Calculated properties

At the r²SCAN-D4/SMD//B3LYP-D4 level, the Si–N bond-breaking reaction of Si(NH₂)₂(OH)-N(SiH₃)₂ (a cluster representing silicon nitride) with F⁻ and NH₄⁺ in water (3 further explicit waters, etchant at 1 mol/L, its parts already together, associative path) (remark: this method missed its lab check) shows a reactant-complex free energy at 25 °C, referenced to the free reactants of 3.4 kJ/mol, a Gibbs energy of activation Δ‡G for TS1 measured from the isolated reactants (formation of the Si-F bond, 25 °C) of 42.9 kJ/mol, a relative Gibbs energy of intermediate 1 (adduct, 25 °C, separated reactants = 0) of -6.5 kJ/mol, a Gibbs free energy change from the isolated reactants to the second transition state (hydrogen transfer) at 25 °C of 24.5 kJ/mol, a G_rel of intermediate 2 (adduct, 25 °C, reference: reactants at infinite separation) of 16.7 kJ/mol and a ΔG(TS3) vs. separated reactants (Si–O formation, H transfer, 25 °C) of 39.7 kJ/mol.
According to binary-encounter-Bethe (BEB) theory on G0W0 levels//ωB97X-D3(BJ), gaseous Hf(OiPr)4 (name: tetraisopropoxohafnium) (remark: not checked against measurements) has a total ionization cross section at an incident electron energy of 70 eV of 47.1 Å², a total ionization cross section at an incident electron energy of 100 eV of 46.2 Å², a total ionization cross section at an incident electron energy of 200 eV of 37.1 Å², a total ionization cross section at an incident electron energy of 500 eV of 22.0 Å² and a total ionization cross section at an incident electron energy of 1000 eV of 13.4 Å².